Calculations on the palladium silver antimonide Pd₅Ag₂Sb [I4/mmm, tetragonal] with r²SCAN yield a DOS(EF) (with SOC) of 0.43 per eV per atom. With r2SCAN shifted to the HSE06 gap, we obtain for the sodium palladium tin oxide NaPdSnO₄ [Imma, orthorhombic] a theoretical absorption onset energy minus bandgap of 0.24 eV, a lowest photon energy with direct absorption coefficient α_dir ≥ 10 μm⁻¹ of 2.50 eV, a linear absorption coefficient (direct transitions, 589 nm) of 0.00 per μm and an ideal solar cell efficiency η (thickness L = 0.5 μm, direct absorption) of 15.1 %.